Calculated properties

compound, space group, case, method, remark, defect formation enthalpy ΔHf [eV]
Zr₈Al₂C₃N₃, P3̄m1, "neutral Al vacancy, 48-atom supercell, elemental reference states", DFT-HSE06, doubtful: it includes the strain energy of another functional's geometry, 3.2
Ca₄Ag₃Ge, R3̄m, "neutral B interstitial, 32-atom supercell, elemental reference states", r²SCAN+SOC, doubtful: it includes the strain energy of another functional's geometry, 1.9
Ti₃Nb₃Si₄, Amm2, "neutral Ti vacancy (6-fold site), 30-atom supercell, elemental reference states", r²SCAN+D3(BJ)-ATM, -, 4.1
WC-type ZrSe, -, "neutral H interstitial, 54-atom supercell, Se-rich conditions", DFT (LDA), doubtful: it includes the strain energy of another functional's geometry, -0.7
Ta₃Ru₄Cu, Pmmm, "neutral Ta vacancy (14-fold site), 32-atom supercell, elemental reference states", DFT-PBEsol, -, 3.1
Pb₆SSe₂Te₃, P3m1, "neutral Se-on-Te antisite defect (site 1 of 3), 36-atom supercell, elemental reference states", r²SCAN+rVV10+SOC, doubtful: it includes the strain energy of another functional's geometry, -0.3
V2MoAu, P4/mmm, "neutral V vacancy, 32-atom cell, from the pure elements", DFT-PBEsol, -, 1.9
Sc₄Hf₃ZrN₈, R3̄m, "neutral Sc vacancy (site 2 of 2), 32-atom supercell, elemental reference states", DFT-r2SCAN, -, 3.8
Ba₂Rh₃IrSn₄, P4̄m2, "neutral Rh vacancy (4-fold site), 30-atom supercell, elemental reference states", DFT-PBEsol, -, 0.8
CrIr2Rh, I4/mmm, "neutral Rh-on-Cr antisite, 32-atom cell, from the pure elements", DFT-r2SCAN, -, 0.4
IrInO₄, P2₁/c, "neutral In-on-Ir antisite defect, 24-atom supercell, elemental reference states", SevenNet-0 (machine-learned potential), -, -0.6
La₅LuO₉, P3m1, "neutral O vacancy (site 8 of 9), 45-atom supercell, elemental reference states", SevenNet-l3i5 (machine-learned potential), -, 5.8
Sr₂IrGa₂, C2/m, "neutral Sr vacancy (next to 5 Ga and 3 Ir), 30-atom supercell, elemental reference states", r²SCAN+SOC, doubtful: it includes the strain energy of another functional's geometry, 2.4
BaVAsO₆, P312, "neutral O vacancy, 27-atom supercell, elemental reference states", DFT-HSE06, doubtful: it includes the strain energy of another functional's geometry, 0.9
ScAu4Zn2Al, R-3m, "neutral Al-on-Sc antisite, 32-atom cell, from the pure elements", PET-OMAD-S (machine-learned potential), -, 1.6
RbMgIrCl₆, P312, "neutral Mg self-interstitial, 27-atom supercell, elemental reference states", DFT (LDA), doubtful: it includes the strain energy of another functional's geometry, -0.8